We ran LAK with a full core hole on r2SCAN geometries on an O atom (of a hydroxyl; neighbours Ga at 1.91 Å (which has 5 O), Zn at 1.93 Å (4 O); H at 0.984 Å; 0.98 Å from the defect) at interstitial H (charge +1; as a hydroxyl; nearest metals Ga at 2.4 Å, Ga at 2.5 Å, Zn at 2.5 Å, Ga at 2.6 Å and Ga at 3.4 Å) in amorphous gallium zinc oxide with an atomic Ga:Zn ratio of 2:1 (convolved with a 1 eV broadening function, energies calibrated on the observed peak of ZnO) (remark: such values missed their lab check; a learned potential made the glass; includes a lasting rearrangement of the glass) and found that its onset of the O K-edge absorption (where the cross-section reaches 0.25 Mb) is 533.90 eV, its centroid of the O K-edge absorption (over 528 to 548 eV) is 539.97 eV, its peak energy of the O K-edge absorption (1st of 4 peaks) is 537.3 eV, its peak energy of the O K-edge absorption (2nd of 4 peaks) is 540.5 eV, its peak energy of the O K-edge absorption (3rd of 4 peaks) is 542.8 eV and its peak energy of the O K-edge absorption (4th of 4 peaks) is 546.6 eV. We ran r2SCAN with half a core hole on an O atom (neighbours Ga at 1.91 Å (which has 4 O), Zn at 2.03 Å (4 O), Ga at 2.13 Å (5 O), Ga at 2.21 Å (5 O); 3.1 Å from the defect) at an O vacancy (charge +2; the missing O was bonded to 2 Ga and 1 Zn; nearest metals Zn at 2.2 Å, Ga at 2.4 Å, Ga at 2.9 Å, Zn at 3.3 Å and Ga at 3.3 Å) in amorphous gallium zinc oxide with an atomic Ga:Zn ratio of 5:1 (convolved with a 1 eV broadening function, energies calibrated on the observed peak of ZnO) (remark: such values missed their lab check; a learned potential made the glass; includes a lasting rearrangement of the glass) and found that its onset of the O K-edge absorption (where the cross-section reaches 0.25 Mb) is 532.57 eV, its centroid of the O K-edge absorption (over 528 to 548 eV) is 538.75 eV, its peak energy of the O K-edge absorption (1st of 3 peaks) is 534.4 eV, its peak energy of the O K-edge absorption (2nd of 3 peaks) is 538.8 eV and its peak energy of the O K-edge absorption (3rd of 3 peaks) is 540.8 eV. When an O atom (neighbours Zn at 1.96 Å (which has 4 O), Zn at 1.98 Å (4 O), In at 2.14 Å (5 O), In at 2.46 Å (5 O); 3.73 Å from the defect) at an O vacancy (charge +2; the missing O was bonded to 5 Zn; nearest metals Zn at 2.0 Å, Zn at 2.1 Å, Zn at 2.1 Å, Zn at 2.5 Å and Zn at 2.5 Å) in amorphous In-Zn oxide (In:Zn = 1:2) (1 eV broadening, energy scale calibrated to ZnO's measured peak) is calculated with LAK with a full core hole on r2SCAN geometries (remark: such values missed their lab check; a learned potential made the glass; includes a lasting rearrangement of the glass), the onset of the O K-edge absorption (where the cross-section reaches 0.25 Mb) is 531.46 eV, the centroid of the O K-edge absorption (over 528 to 548 eV) is 538.07 eV, the peak energy of the O K-edge absorption (1st of 2 peaks) is 532.8 eV and the peak energy of the O K-edge absorption (2nd of 2 peaks) is 538.0 eV. When an O atom (neighbours Zn at 1.96 Å (which has 4 O), Zn at 2.03 Å (4 O), Zn at 2.05 Å (4 O), Zn at 2.10 Å (4 O)) in amorphous Ga-Zn oxide (Ga:Zn = 1:5) (defect-free, quenched sample 2, 1 eV broadening, energy scale calibrated to ZnO's measured peak) is calculated with r2SCAN with a full core hole (remark: such values missed their lab check; a learned potential made the glass), the onset of the O K-edge absorption (where the cross-section reaches 0.25 Mb) is 531.66 eV, the centroid of the O K-edge absorption (over 528 to 548 eV) is 538.39 eV, the peak energy of the O K-edge absorption (1st of 2 peaks) is 533.7 eV and the peak energy of the O K-edge absorption (2nd of 2 peaks) is 537.5 eV.